DFT results

crystal & space group & system & experimental value & functional & remark & calculated band gap [eV] \\
\hline
RhIn2 & Fm-3m & (111) surface, 3.6 Å film & - & DFT-HSE06 & - & 0.00 \\
AgTi$_2$Zr$_3$ (110) & P4/mmm & 8.7 Å thick film & - & DFT-PBEsol & - & 0.00 \\
Pd3Ag4 & Immm & (010) surface, 5.9 Å film & - & DFT-HSE06 & - & 0.00 \\
AgAuSb2Te2 & Cm & - & - & DFT-HSE06 & doubtful: it relaxed to a cell whose proportions differ from the given one's by over 8% & 0.00 \\
ZnAg$_2$SiS$_4$ & C2 & - & ZnAg2SiS4 (monoclinic, Pc): band gap 3.28 eV (direct) & DD-RSH-CAM & - & 3.36 \\
Ag$_4$SiSe$_4$ (010) & Cm & 13.2 Å thick film & - & HISS & - & 0.78 \\
Sn$_4$In$_4$Ru$_3$Mn & P4 & - & - & DFT-PBEsol & - & 0.00 \\
Ni$_4$Co$_3$Mo & I4/mmm & - & - & DFT (LDA) & - & 0.00 \\
Lu$_2$O$_3$ (lutetium sesquioxide) & R-3c & (0001) surface plane, 9.8 Å thick film & bulk Lu2O3 (Ia-3): band gap 5.5 eV & mTASK & doubtful: the result may have an error that comes from the set-up or the analysis & 2.87 \\
Be2Sn2PAs3 & C2 & - & - & DFT (LDA) & - & 0.68 \\
IrLaMgGe$_2$ & - & film, in (100) orientation,, ~12 Å thick, outermost La replaced by Y & - & DFT-HSE06 & - & 0.00 \\
FeSO$_4$ (iron(II) sulphate) & Pmn2$_1$ & (100) surface plane, 11.9 Å thick film & - & DFT-r2SCAN & not the ground state & 1.13 \\